Simulation summary

[optB88-vdW//rev-vdW-DF2] adsorbed cyclo[C(CH2CH3)(Si)CHCHCHCH] on the Si-terminated CoSi2(111) surface (remark: the same calculation in rev-vdW-DF2 missed its lab check): ΔEf (vs. CH4(g), SiH4(g), H2(g)) = 6.15 eV